compound, space group, method, total magnetic moment per atom [μB per atom]
EuZnTe2, No. 166, LDA (VWN), 1.7
NiZnO2, R-3m, DFT-LDA, 0.5
TaFePtNi, No. 99, LAK, 1.0
MnPdNi2, No. 47, GGA-PBEsol, 0.0